Compound & Symmetry & Theory & Remark & ΔEf [eV/atom] \\
\hline
InCu5 & P-3m1 & MS-PBEl & doubtful: it includes the strain energy of another functional's geometry & 0.21 \\